Simulation summary

* cubic AgBa₂Sn (space group Fm-3m): r²SCAN mean Bader charge (Ba) 1.19 e, mean Bader charge (Ag) -0.80 e, mean Bader charge (Sn) -1.58 e